## amorphous ZrO2 film on amorphous Al2O3, O vacancy (charge +1; spin moment 1 μB; 3.1 Å into the amorphous ZrO2 from the interface; nearest its centre are Zr at 2.4 Å, Zr at 2.4 Å and O at 2.5 Å) in a stack
PBEsol on HSE06 geometries results
remark: atoms' shifts narrowly missed their lab check; one small model of the interface; includes a wider rearrangement of the stack
initial-state ΔBE(Zr 3d) due to the defect (single atom, lower ΔBE of 2 site types 2.4 Å from defect center): -0.11 eV
initial-state Zr 3d core-level shift (CLS) in binding energy due to the defect for a single atom at 2.4 Å from its centre (higher in value of 2 inequivalent sites there): 0.20 eV
defect-induced initial-state O 1s core-level shift for one atom 2.5 Å from the defect center: 0.25 eV
defect-induced initial-state O 1s core-level shift for one atom 2.6 Å from the defect center: 0.04 eV
defect-induced initial-state O 1s core-level shift for one atom 2.8 Å from the defect center: 0.01 eV
defect-induced initial-state O 1s core-level shift for one atom 2.9 Å from the defect center: 0.55 eV